Calculated properties

Formula  Space group  System  Functional  Remark  Highest zone-center phonon frequency [cm⁻¹]
ZnMgSe2  P-4m2  +1% isotropic strain within the (100) plane  PET-MAD-S 1.6 (machine-learned potential)  without LO-TO splitting  304